Computed values

compound & symmetry & system & method & remark & result \\
\hline
trigonal TiP$_2$O$_6$F$_2$ & P$\bar{3}$, #147 & - & HSEsol & doubtful & hole effective mass (harmonic mean over directions) 8.560 m0 \\
rhombohedral magnesium cadmium zinc telluride Mg$_2$CdZnTe$_4$ & R3m, #160 & - & r2SCAN & - & hole effective mass (harmonic mean over directions) 0.343 m0 \\
RbMnCl3 & P4/mbm & - & PBEsol & not the ground state; doubtful & hole effective mass (harmonic mean over directions) 0.537 m0 \\
orthorhombic scandium gallium aluminum phosphide ScGaAlP$_3$ & C222, #21 & - & TASK & doubtful & hole effective mass (harmonic mean over directions) 0.814 m0 \\
orthorhombic scandium tantalum niobium oxide Sc$_2$TaNbO$_8$ & Immm, #71 & - & MS-PBEl & - & hole effective mass (harmonic mean over directions) 2.142 m0 \\
tetragonal Sr$_2$Ca$_2$SbBiO & I4mm, #107 & - & LDA & - & hole effective mass (harmonic mean over directions) 0.216 m0 \\
GeBi2Se4 & R3m & - & TASK & - & hole effective mass (harmonic mean over directions) 0.904 m0 \\
cubic intermetallic LiNbFeSn & F$\bar{4}$3m, #216 & - & r2SCAN+rVV10 & - & hole effective mass (harmonic mean over directions) 0.852 m0 \\
trigonal BaIrSbO$_6$ & P312, #149 & - & HISS & - & hole effective mass (harmonic mean over directions) 2.459 m0; largest atomic spin magnetic moment 1.107 μ_B \\
monoclinic magnesium tin zinc oxide MgSn$_4$ZnO$_6$ & Cm, #8 & - & r2SCAN+D3(BJ) & - & hole effective mass (harmonic mean over directions) 0.569 m0 \\
monoclinic Cd$_6$SSe$_4$Te & C2, #5 & - & r2SCAN+SOC & - & hole effective mass (harmonic mean over directions) 0.231 m0 \\
CsMgTlTe2 & C2/m & - & r2SCAN & - & hole effective mass (harmonic mean over directions) 3.266 m0 \\
monoclinic cesium bismuth oxide Cs$_4$Bi$_2$O$_5$ & Cm, #8 & - & PBEsol & doubtful & hole effective mass (harmonic mean over directions) 4.507 m0 \\
tetragonal thallium platinum bromide Tl$_2$PtBr$_4$ & P4/mmm, #123 & - & PBEsol & - & hole effective mass (harmonic mean over directions) 0.450 m0 \\
rhombohedral MgI$_2$ (magnesium iodide) & R$\bar{3}$m, #166 & two-dimensional crystal, 2-layer & r2SCAN+rVV10 & - & hole effective mass (harmonic mean over directions) 0.699 m0 \\
hexagonal Li$_2$Ba$_2$SbBi & P$\bar{6}$m2, #187 & - & LDA & - & hole effective mass (harmonic mean over directions) 0.181 m0 \\
Ga4AlP3Sb2 & Cm & - & r2SCAN+SOC & - & hole effective mass (harmonic mean over directions) 0.177 m0 \\
trigonal tantalum vanadium oxide Ta$_2$VO$_6$ & P$\bar{3}$1m, #162 & - & LDA+U & doubtful & hole effective mass (harmonic mean over directions) 3.228 m0 \\
monoclinic ZnCd$_4$S$_2$Te$_3$ & Cm, #8 & - & r2SCAN & - & hole effective mass (harmonic mean over directions) 0.446 m0 \\
Y6TaNbO14 & C2 & - & r2SCAN & - & hole effective mass (harmonic mean over directions) 1.850 m0; G$_H$ 84.93 GPa; Young's modulus (Voigt–Reuss–Hill average) 213.6 GPa; enthalpy of mixing ΔH$_{mix}$ from the C2221 end members Y$_3$TaO$_7$ and Y$_3$NbO$_7$ -0.001 meV atom⁻¹; isotropic Poisson ratio (VRH) 0.258; polycrystalline longitudinal sound velocity 6.671 km/s \\
InAl3SbAs3 & P1 & - & HSE06 & - & hole effective mass (harmonic mean over directions) 0.226 m0; enthalpy of mixing ΔH$_{mix}$ from the Cm end members InAl$_3$Sb$_4$ and InAl$_3$As$_4$ 21.24 meV atom⁻¹ \\
Hg3Mg6SeS5Te3 & P31m & - & r2SCAN & - & hole effective mass (harmonic mean over directions) 0.252 m0; enthalpy of mixing ΔH$_{mix}$ from the P3m1 end members HgMg$_2$Se$_2$Te and HgMg$_2$S$_2$Te -1.476 meV atom⁻¹ \\
triclinic Rb$_2$Al$_2$As$_2$O & P$\bar{1}$, #2 & - & PBEsol & doubtful & hole effective mass (harmonic mean over directions) 0.440 m0 \\
rhombohedral barium strontium lutetium oxide BaSr$_2$Lu$_4$O$_9$ & R3, #146 & - & PBEsol & - & hole effective mass (harmonic mean over directions) 1.128 m0; enthalpy of mixing ΔH$_{mix}$ from the R3 end members Ba$_3$Lu$_4$O$_9$ and Sr$_3$Lu$_4$O$_9$ -9.872 meV atom⁻¹ \\